{"formula": "monoclinic ZrO2", "sg": "P2_1/c, #14", "case": "Sc dopant on a Zr site complexed with a Nb dopant on a Zr site (Sc_{Zr}–Nb_{Zr}), charge -1, spin 1/2, about C1 symmetry, nucleus: Zr with 7 O at 2.06 to 2.27 Å, 3.32 Å from the atom with the most spin", "xc": "PBEsol on HSE06 geometries", "remark": "hardly checked against measurements for such a metal; the isotropic part lacks core polarization", "axial hyperfine parameter b of ⁹¹Zr (defined by A∥ = a + 2b) [MHz]": -0.39}